Simulation summary

optB88-vdW run on monoclinic Na2Li2MoO4 (space group C2/m, no. 12) (remark: doubtful: it includes the strain energy of another functional's geometry) finished: formation enthalpy = -2.1 eV atom⁻¹
Stillinger-Weber (force field) run on rhombohedral ordered ZnSe0.5Te0.5 (space group R3m, no. 160), R3m chemical order, 38% hetero-pairs finished: volume per atom = 26 Å^3/atom